First-principles data

transition-state theory on rev-vdW-DF2//r2SCAN+rVV10 (no better than guessing on published processes) run on TiN(111) with a monolayer of O occupying the next N sites and an H:O ratio of 1:3 in that layer, versus amorphous SiO2 with 4.1 OH per nm², initial uptake of bis(cyclopentadienyl)dihydridomolybdenum with no inhibitor, precursor supplied at 10 Pa (remark: this method missed its lab check on sticking probabilities; first steps on ideal surfaces, not a film's selectivity; one patch of a glass that a learned potential made; the limits are for a further step that takes 1 s or no time; the slab has a lower form; this approach missed its lab check on selectivity; uptake on SiO2 may be too high; uptake on oxidised TiN is rough) finished: lower limit of log10 of the uptake rate on oxidised TiN over that on SiO2 (150 °C) = -5.6, lower limit of log10 of the uptake rate on oxidised TiN over that on SiO2 (250 °C) = -4.6, upper limit of log10 of the uptake rate on oxidised TiN over that on SiO2 (150 °C) = -2.6, upper limit of log10 of the uptake rate on oxidised TiN over that on SiO2 (250 °C) = -2.2